DFT results

the reaction (CH3)3CNH2* → CH3C(CH2)(CH3)NH2* + H* on Ir(111) precovered with 6.8 Cl per nm², 1.03 nm² cell by optB88-vdW//rev-vdW-DF2 (remark: the same calculation in rev-vdW-DF2 missed its lab check on clean surfaces' barriers) → E$_{a}$ from the adsorbed reactant 0.73 eV, transition-state destabilization relative to the clean surface, both energies referenced to the gas (positive = less stable) 0.02 eV
reaction MoCp(CO)2(NO)* → Mo(CO)2(NO)* + (Cp)* on Mo(321) precovered with 6.6 CO per nm², 1.67 nm² surface supercell by rev-vdW-DF2 (remark: this method missed its lab check on clean surfaces' barriers; the layer rearranges into a higher form than its reference, and a lower one may exist; only an estimate, as no saddle converged) → E$_{a}$ from the adsorbed reactant 3.66 eV, transition-state energy referenced to the vapour-phase reactant -1.33 eV
reaction Ru(EtCp)(dmpd)* → Ru(dmpd)* + (EtCp)* on Ru(10-15) precovered with 5.9 NH per nm², 1.69 nm² cell, dmpd: 2,4-dimethylpentadienyl by RPBE//rev-vdW-DF2 (remark: the layer rearranges into a higher form than its reference, and a lower one may exist; the barrier may be far too high, as the path may not begin at the reactant's lowest pose; the saddle has no imaginary mode on a rigid slab; the search may have missed a lower arrangement of the layer; the reactant is unbound in this method, so this means little) → E$_{a}$ from the adsorbed reactant 1.12 eV
the reaction Ni(CH2CHCH2)(Cp)* → Ni(cyclo[CCHCHCHCH])(CH2CHCH2)* + H* on Ni/Si-terminated NiSi(010) (axes b < a < c) by optB88-vdW//rev-vdW-DF2 (remark: the same calculation in rev-vdW-DF2 missed its lab check; the barrier may be far too high, as the path may not begin at the reactant's lowest pose) → E$_{a}$ from the adsorbed reactant 1.20 eV, transition-state energy referenced to the vapour-phase reactant -1.37 eV
reaction Rh(MeCp)(chd)* → Rh(cyclo[CH2CHCHCHCHCH])(MeCp)* + H* on Rh(211) precovered with 7.3 CO per nm², 1.78 nm² cell, chd: 1,3-cyclohexadiene by optB88-vdW//rev-vdW-DF2 (remark: the same calculation in rev-vdW-DF2 missed its lab check on clean surfaces' barriers; the barrier may be too low, as DFT didn't follow the whole path) → E$_{a}$ from the adsorbed reactant 0.79 eV, transition-state energy referenced to the vapour-phase reactant -1.77 eV
the reaction Ni(EtCp)2* → Ni(EtCp)* + (EtCp)* on Al/Ni-terminated NiAl(110) precovered with 2.4 (EtCp) per nm², 1.64 nm² cell by optB88-vdW//rev-vdW-DF2 (remark: the same calculation in rev-vdW-DF2 missed its lab check on clean surfaces' barriers; the layer rearranges into a higher form than its reference, and a lower one may exist; the search may have missed a lower arrangement of the layer; DFT didn't follow the whole path; the saddle is mainly another motion than the bond's breaking) → E$_{a}$ from the adsorbed reactant 2.43 eV, transition-state energy referenced to the vapour-phase reactant 1.23 eV
the reaction Si2Cl6* → 2 SiCl3* on Si-terminated C54-TiSi2(111) precovered with 3.7 N(CH3)2 per nm², 1.36 nm² cell by r²SCAN+rVV10//rev-vdW-DF2 (remark: the same calculation in rev-vdW-DF2 missed its lab check on clean surfaces' barriers; only an estimate, as no saddle converged) → E$_{a}$ from the adsorbed reactant 2.44 eV, transition-state energy referenced to the vapour-phase reactant 1.93 eV
reaction Ru(EtCp)2* → Ru(EtCp)* + (EtCp)* on Al-terminated RuAl(100) precovered with 1.9 CH3CH(CH2)CH3 per nm², 1.61 nm² surface supercell by RPBE//rev-vdW-DF2 (remark: the path may rise further; only an estimate, as no saddle converged; the reactant is unbound in this method, so this means little) → E$_{a}$ from the adsorbed reactant 3.66 eV